Computed values

In3Ga4PAs6 [Cm] by SevenNet-l3i5 (machine-learned potential) → bulk modulus 55 GPa
Ta4Pt4SiGe3 [#8] by DFT-PBEsol → bulk modulus 206 GPa